First-principles data

According to LDA, Mg2PbSbBr3 in P4/mmm (at 1 GPa) has a density of states N(E) averaged over approximately E_F ± 0.2 eV of 0.138 states/eV per atom.
At the GGA-PBE level, K2YCuI6 in Fm-3m shows an atomic volume of 41 Å³/atom.
According to GGA-PBE, Ba2NaRuO6 in Fm-3m (remark: without LO-TO splitting) has a highest Γ-point phonon frequency of 718 cm-1.
According to GGA-PBEsol, Pt6InBi in P4/mmm has a density of states N(E) averaged over approximately E_F ± 0.2 eV of 0.452 states/eV per atom.